Simulation summary

PBE gives B2 RhAl [Pm-3m] (at 6 GPa) a volume of 13.2 Å³ per atom. revTPSS predicts that Pt2NiCuAl5 [P3m1] has a density of states within about 0.2 eV of the Fermi level of 0.488 states/eV per atom. optB88-vdW gives IrCu [C2/m] (remark: doubtful: it includes the strain energy of another functional's geometry) a formation energy of 0.44 eV per atom. PBE gives InGa3Al2N6 [P3m1] a volume of 12.1 Å³ per atom. PBEsol gives Sr4RuIrO8 [C2/m] (-2% biaxial strain in the (010) plane) (remark: doubtful) a net magnetic moment of 0.05 μB per atom. PBE gives FeCoNi2Si8 [P4mm] a density of states within about 0.4 eV of the Fermi level of 0.337 states/eV per atom. PBE+D3(BJ) gives PbSiN2 [P3m1] (+1% biaxial strain in the (0001) plane) a lattice constant a of 3.150 Å, a lattice constant c of 7.109 Å, a density of 7.158 g/cm³, a mean distance to the nearest neighbour of 1.893 Å, a shortest distance from Pb to its first shell of neighbours of 2.251 Å and a longest distance from Pb to its first shell of neighbours of 2.251 Å. SevenNet-l3i5 (machine-learned potential) predicts that Sr4AsNbO8 [C2/m] has a formation energy of -2.47 eV per atom. PBE gives Ta [I4/mmm] a density of states within about 0.4 eV of the Fermi level of 1.184 states/eV per atom. PET-OMat-S (machine-learned potential) predicts that CrNbCN [R3m] has a lowest optical phonon at the zone centre (negative if imaginary) of 165.2 cm⁻¹. rev-vdW-DF2 gives Sr3Zr3In2C2 [P-4m2] a volume of 23.9 Å³ per atom. optB88-vdW predicts that Ti2SiGe [Pmmm] has a density of states within about 0.2 eV of the Fermi level of 0.621 states/eV per atom.